crystal  case  method  remark  log10 of the binding constant at 25 °C
aqueous complexation reaction [In(H$_{2}$O)$_{6}$]³⁺ + CH$_{3}$S⁻ = [In(CH$_{3}$S)(H$_{2}$O)$_{5}$]²⁺ + H$_{2}$O  ligand, in any protonation state: methanethiolate  ωB97M-V/SMD//B3LYP-D4 with 12 explicit outer waters plus a DLPNO-CCSD(T) correction found without them  the same calculation in ωB97M-V/SMD missed its lab check; the method's mean absolute error on like measurements is 2.3 log units; a structure keeps a stray imaginary mode  12.3
the aqueous equilibrium [Au(H2O)4]³⁺ + C3H4N2 ⇌ [Au(C3H4N2)(H2O)3]³⁺ + H2O  ligand, in any protonation state: imidazole  LC-ωPBE-D3(BJ)/SMD//B3LYP-D4 with no outer waters  the same calculation in ωB97M-V/SMD missed its lab check; the method's mean absolute error on like measurements is 8.8 log units  22.6
[Ga(H$_{2}$O)$_{6}$]3+ + C$_{2}$H$_{4}$NO$_{2}$- = [Ga(C$_{2}$H$_{4}$NO$_{2}$)(H$_{2}$O)$_{4}$]2+ + 2 H$_{2}$O (aqueous)  ligand, in any protonation state: acetohydroxamate  PBE0-D3(BJ)/SMD//B3LYP-D4 with no outer waters  the same calculation in ωB97M-V/SMD missed its lab check; the method's mean absolute error on like measurements is 8.8 log units  26.7
the aqueous equilibrium [Al(H2O)6]³⁺ + Br⁻ ⇌ [AlBr(H2O)5]²⁺ + H2O  -  DLPNO-CCSD(T)/CBS//B3LYP-D4 plus ωB97M-V/SMD solvation with no outer waters  the same calculation in ωB97M-V/SMD missed its lab check; the method's mean absolute error on like measurements is 9.5 log units  2.8
reaction [Ru(H$_{2}$O)$_{6}$]²⁺ + C$_{6}$H$_{5}$N$_{3}$ ⇌ [Ru(C$_{6}$H$_{5}$N$_{3}$)(H$_{2}$O)$_{5}$]²⁺ + H$_{2}$O in aqueous solution  ligand, in any protonation state: benzotriazole  LC-ωPBE-D3(BJ)/SMD//B3LYP-D4 with no outer waters  the same calculation in ωB97M-V/SMD missed its lab check; the method's mean absolute error on like measurements is 8.8 log units  8.4
[Ga(H$_{2}$O)$_{6}$]^3+ + H$_{2}$P$_{2}$O$_{7}$^2- = [Ga(H$_{2}$P$_{2}$O$_{7}$)(H$_{2}$O)$_{4}$]^+ + 2 H$_{2}$O (aqueous)  ligand, in any protonation state: pyrophosphate  PBE0-D3(BJ)/SMD//B3LYP-D4 with 12 explicit outer waters  the same calculation in ωB97M-V/SMD missed its lab check; the method's mean absolute error on like measurements is 2.2 log units  6.7
[Ga(H$_{2}$O)$_{6}$]3+ + C$_{2}$H$_{3}$O$_{3}$- = [Ga(C$_{2}$H$_{3}$O$_{3}$)(H$_{2}$O)$_{4}$]2+ + 2 H$_{2}$O (aqueous)  ligand, in any protonation state: glycolate  ωB97M-V/SMD//B3LYP-D4 with 12 explicit outer waters plus a DLPNO-CCSD(T) correction found without them  the same calculation in ωB97M-V/SMD missed its lab check; the method's mean absolute error on like measurements is 2.3 log units  9.9
conversion of aqueous [Cu(H$_{2}$O)$_{4}$]⁺ and C$_{2}$F$_{3}$O$_{2}$⁻ into dissolved [Cu(C$_{2}$F$_{3}$O$_{2}$)(H$_{2}$O)$_{3}$] plus H$_{2}$O  ligand, in any protonation state: trifluoroacetate  PBE0-D3(BJ)/SMD//B3LYP-D4 with no outer waters  the same calculation in ωB97M-V/SMD missed its lab check; the method's mean absolute error on like measurements is 8.8 log units  1.3